SiO2 (amorphous, dried, strained exposed Si, 1.4 free OH/nm²), reaction SiHCl3 → SiHCl2* + Cl* (opening one of the surface's Si-O bonds), 1.45 nm² cell | HSE06-D3(BJ)//r2SCAN+rVV10 (remark: r2SCAN+rVV10 missed its lab check on barriers; one patch of a glass that a learned potential made; the slab has a lower form) | activation barrier (from the adsorbed state): 0.41 eV | transition-state energy (relative to the separated reactants): -0.31 eV
W self-diffusion in bulk bcc W | r2SCAN (remark: this method missed its lab check) | formation energy of the W vacancy: 3.56 eV | formation energy of the W self-interstitial: 11.02 eV
gaseous SiH2Br2, name: dibromosilane | binary-encounter-Bethe (BEB) theory on Hartree-Fock orbitals with an ωB97M-V threshold (remark: not checked against measurements) | total electron-impact ionization cross section at 100 eV: 10.6 Å² | total electron-impact ionization cross section at 200 eV: 7.90 Å² | total electron-impact ionization cross section at 500 eV: 4.40 Å² | total electron-impact ionization cross section at 1000 eV: 2.61 Å²
Ru (0001), bare, reaction RuO4 → RuO3* + O* at a full inhibitor layer of isopropanol (bound by iPrOH → C3H7O* + ½ H2; 3.8 per nm²), less one molecule per cell,, 1.57 nm² cell | optB88-vdW//r2SCAN+rVV10 (remark: not checked against measurements; an unconfirmed saddle) | transition-state energy (relative to the separated reactants): -4.86 eV | shift of the transition-state energy by the inhibitor (inhibited less uninhibited surface, each at its best site): -0.30 eV
the transition state of the gas-phase reaction MoOCl4 + SiF(OSiH3)3 → MoOCl3F + SiCl(OSiH3)3, singlet path; second reactant: a molecular model of a fluoride; surface modeled: silica | ωB97X-D3(BJ) | Si-Cl distance (forming bond): 2.19 Å | Si-Cl Mayer bond order (forming bond): 0.74
single Rh adatom on bare C54-TiSi2(001) | RPBE (remark: the same calculation in r2SCAN+rVV10 missed its lab check on barriers; a lower route may have been missed; a lower site may have been missed; the adatom is metastable, as it's lower once it enters or rearranges the surface; it may sink or react before it hops; the thin slab distorts; the surface is metastable, as it has a lower form) | hopping diffusion barrier in the easiest direction: 0.568 eV | hopping diffusion barrier in the second easiest direction: 0.596 eV
the gas-phase ion-pair formation e⁻ + SiHMe2Cl → SiMe2Cl⁺ + H⁻ + e⁻ | B2GP-PLYP-D3(BJ)//ωB97X-D3(BJ) (remark: not checked against measurements) | thermochemical threshold energy at 0 K: 10.04 eV
freestanding (-101)-oriented monoclinic HfO2 (P21/c) thin film with a thickness of 8 cation layers, at -1.5% biaxial strain, bare | r2SCAN+rVV10 (remark: not checked against measurements) | mean bond length of O bound to 2 cations (at the surface): 2.02 Å | mean Bader charge of O bound to 2 cations (at the surface): -1.26 e | mean bond length of O bound to 3 cations (at the surface): 2.09 Å | mean Bader charge of O bound to 3 cations (at the surface): -1.30 e
gas-phase reaction Ti(NMe2)3(NSi2H6) → Ti(NMe2)3 + NSi2H6, NSi2H6: disilylamido | ωB97M(2)//PBE0-D3(BJ) (remark: not checked against measurements) | bond dissociation enthalpy at 298 K: 442.4 kJ/mol
amorphous InGaZnO4 (cooled at 270 K/ps), O atom (neighbours Ga at 1.91 Å (which has 4 O), Zn at 1.94 Å (3 O), Zn at 2.02 Å (3 O), Zn at 2.21 Å (6 O); 3.03 Å from the defect) at an O vacancy (charge 0; the missing O was bonded to 1 In, 1 Ga and 2 Zn; nearest metals Ga at 1.5 Å, In at 1.9 Å, Zn at 2.2 Å, Zn at 2.5 Å and In at 3.5 Å) | LAK on r2SCAN geometries (remark: such values missed their lab check; a learned potential made the glass; the sign means little, as η is near 1) | quadrupole coupling C_Q of ¹⁷O: 2.55 MHz | field-gradient asymmetry η: 0.95
Si(110) with H termination away from the reaction site, reaction SiH4(g) → SiH3* + H* (dissociative adsorption) at two top atoms that surface each other across a trough (bare Si and bare Si), 1.25 nm² cell | rev-vdW-DF2//r2SCAN+rVV10 (remark: not checked against measurements) | adsorption energy before reaction (negative if bound): -0.18 eV | reaction energy (from the separated reactants to the product): -2.34 eV
cubic RuSi (Pm-3m, cubic) | PBEsol (remark: not checked against measurements) | Schottky defect formation energy per formula unit (defects far apart): 1.68 eV | antisite pair formation energy (defects far apart): 7.25 eV | Ru Frenkel pair formation energy (defects far apart): 8.96 eV | Si Frenkel pair formation energy (defects far apart): 7.24 eV
Cd atom inserted into amorphous Al2O3, mean over cells' lowest sites | r2SCAN (remark: not checked against measurements; a learned potential made the glass) | transition level above valence band (+2/0): 2.63 eV
otherwise H-covered (0001) surface of 4H-SiC, reaction SiH3* → SiH2* + H* (decomposition of an adsorbed fragment; the group's H moves to a surface Si atom that is two bonds from its site) at two neighbouring top atoms (Si-SiH3 and bare Si), 0.98 nm² cell | r2SCAN+rVV10 (remark: this method missed its lab check on barriers) | activation barrier: 0.43 eV | reverse barrier: 0.53 eV
NiSi (Pnma), interstitial Ag | r2SCAN (remark: not checked against measurements; it pushes an atom of Ni off its site) | solution energy (against bulk Ag): 2.83 eV
tetragonal (P42/nmc) phase of Hf0.5Zr0.5O2 doped with La on 6.25% of cation sites, with 1.56% of the O sites vacant for charge compensation, clamped to the polar phase's (111) plane at +3% biaxial strain, in its own lowest orientation, one quasi-random Hf15Zr15La2O63 cell | r2SCAN (remark: not checked against measurements; the tetragonal cell is distorted, and is tetragonal only on average) | calculated band gap (counting any defect levels): 4.38 eV
gaseous BaI⁻, singlet, anion of: barium monoiodide | ωB97X-D3(BJ) | Ba-I distance: 3.010 Å
(213) tetragonal Si2W surface (I4/mmm, tetragonal), axes: 3.2 × 3.2 × 7.9 Å | rev-vdW-DF2 (remark: not checked against measurements) | surface energy: 2.70 J/m2
H interstitial in 2:1:1 (In:Ga:Zn) amorphous In-Ga-Zn oxide, charge -1, as a hydroxyl whose O is bonded to In at 2.13 Å, In at 2.13 Å, In at 2.53 Å, with the next O 1.66 Å from H | r2SCAN (remark: a learned potential made the glass; this method's wavenumbers just missed their lab check) | harmonic O-H stretch wavenumber: 2949 cm-1 | O-H bond length: 1.005 Å | Bader charge of H: 0.62 e
elementary step HCO* + * → CH* + O* on Mo(111) | rev-vdW-DF2 | C-O distance in the transition state (breaking bond): 1.81 Å | magnitude of the transition state's imaginary frequency (rigid slab): 481 cm-1 | net Bader charge on the adsorbate in the transition state: -1.47 e | zero-point correction to the forward barrier: -0.03 eV
TiB2 (P6/mmm), O trapped at a vacancy of Ti, O next to 2 B, including the vacancy's formation, O taken from O2 gas, removed Ti referred to the pure element | r2SCAN (remark: not checked against measurements) | solution energy (without zero-point energy): 5.64 eV | solution energy (with zero-point energy): 5.69 eV
Re(0001) whose terrace holds 3.8 O atoms per nm², etch step *ReO + *O → ReO2(g) (the Re is an adatom, and takes O from the terrace), 1.05 nm² cell | transition-state theory on r2SCAN+rVV10 (remark: not checked against measurements; the products lie above the transition state) | log10 of the rate constant of crossing the barrier in s⁻¹ (25 °C): 0.9 | log10 of the rate constant of crossing the barrier in s⁻¹ (250 °C): 5.8 | log10 of the rate constant of crossing the barrier in s⁻¹ (600 °C): 8.4
a-TiO2 with a surface OH coverage of 4.1 per nm², reaction [C4H10O3P]H* + HfCl4 → [C4H10O3P]HfCl3* + HCl at a full inhibitor layer of butylphosphonic acid (bound by BuPO3H2 + OH* → PC4H10O3* + H2O; 3.4 per nm²), less one molecule per cell,, 1.46 nm² cell | optB88-vdW//r2SCAN+rVV10 (remark: not checked against measurements; one patch of a glass that a learned potential made; the reference layer relaxed to a lower form) | reaction energy (from the separated reactants to the adsorbed products): -0.84 eV
gas-phase reaction WCl5 + SiH(NH2)3 → WHCl4 + SiCl(NH2)3, second reactant: a molecular model of a hydride on nitride; surface modeled: silicon nitride | ωB97M-V//ωB97X-D3(BJ) (remark: not checked against measurements; strong spin-orbit coupling is left out) | reaction enthalpy at 298 K: -38.6 kJ/mol | Gibbs energy of reaction at 100 °C and 1 bar: -46.3 kJ/mol | Gibbs energy of reaction at 200 °C and 1 bar: -48.4 kJ/mol | Gibbs energy of reaction at 300 °C and 1 bar: -50.5 kJ/mol | Gibbs energy of reaction at 400 °C and 1 bar: -52.6 kJ/mol